DFT results

At the r2SCAN+rVV10 level, the reaction SiMe3(NMe2) → SiMe3* + NMe2* (dissociative adsorption) on Mo(110) clean surface (1.12 nm² cell) (remark: not checked against measurements) shows an adsorption energy before reaction (negative if bound) of -1.33 eV and a reaction energy with the separated reactants as the zero of energy, to the product of -2.42 eV. According to r²SCAN, a three-Ga-backed N dangling-bond trap near Si3N4 on polar-face GaN (0.9 Å into the GaN from interface 2, the N face, (000-1), of GaN against Si3N4, total charge 0, reaction: N-H + H′2 → N-H′ + HH′) (remark: one path at one site in one model; only H's modes are counted; not checked against measurements) has a ZPE(TS) − ZPE(initial state), H isotope of -0.081 eV, a ZPE correction to the forward barrier (D) of -0.057 eV, a ZPVE correction to the reverse reaction barrier with H of -0.113 eV, a ΔZPE of the reverse barrier with deuterium of -0.080 eV, a zero-point energy of the products minus that of the reactants, with hydrogen of 0.032 eV and a reaction ZPE change, products minus reactants, with D of 0.022 eV. According to GGA-PBEsol, Gd-doped anatase TiO2 with 2 Gd substituting for Ti and 1 oxygen vacancy per 12 formula units (lowest arrangement found, stress-free, space group P1, the ideal anatase cell's axes a ≤ b, single domain at 0 K and fixed strain) (remark: the same calculation in r2SCAN+rVV10 missed its lab check; the anatase cell is partly reconstructed; the cell is polar, so this may be a frozen ferroelectric's response) has a smallest eigenvalue of the static dielectric tensor of 25.0, an intermediate principal static dielectric constant of 27.4 and a largest principal static dielectric constant of 38.8. At the HSE level, the complex formed by a missing C atom and Ga substituting for Si in 4H-silicon carbide (space group P63mc, hexagonal) (on the hexagonal site of Si and the quasi-cubic site of C, net spin 1 μB at charge 0 and 0 μB at charge -1, in a metastable form at charge 0) (remark: such values missed their lab check) shows a full width at half maximum of the emission band at 0 K for hole capture at charge -1 of 0.40 eV. At the HSE06 on r2SCAN geometries level, an O atom (bonded to 3 In and 1 Zn; 2.86 Å from the defect) at an O vacancy holding one H (charge +1; as H on metal; the missing O was bonded to 3 In and 1 Zn; nearest metals Zn at 1.8 Å, In at 2.1 Å, In at 2.5 Å, In at 2.6 Å and Zn at 3.6 Å) in a-InGaZnO (In:Ga:Zn = 3:1:2) (remark: such values missed their lab check; a learned potential made the glass) shows an electric quadrupole coupling constant C_Q of the O-17 nucleus of 4.54 MHz. At the HSE level, the complex formed by a missing Al atom and C substituting for Al in sapphire (alumina) (charge -1, spin 1/2, about C1 symmetry, nucleus: C with 3 O at 1.28 to 1.29 Å, part of the defect, 2.88 Å from the atom with the most spin) shows a ¹³C hyperfine tensor eigenvalue with the smallest absolute value of -0.69 MHz, a ¹³C hyperfine tensor eigenvalue with the second-largest absolute value of -0.69 MHz, a ¹³C hyperfine principal value A_zz (largest in magnitude) of 1.38 MHz and a core spin-polarisation contribution to the ¹³C Fermi contact term of 0.01 MHz. According to GGA-PBEsol, wz-Al0.75Sc0.25N with Zr and compensating vacancies on 6.25% and 2.08% of the cation lattice sites, respectively ((0001) film at -2% biaxial strain, one quasi-random Al32Sc12Zr3N48 cell) (remark: the same calculation in r2SCAN+rVV10 missed its lab check) has a square of the thickness-mode electromechanical coupling factor k_t of 16.6 %. At the PBE0-D3(BJ)//ωB97X-D3(BJ) level, the gas-phase dissociative electron attachment e⁻ + AlHPh → AlH + Ph⁻ (remark: not checked against measurements) shows a 0 K thermochemical threshold energy of 1.57 eV.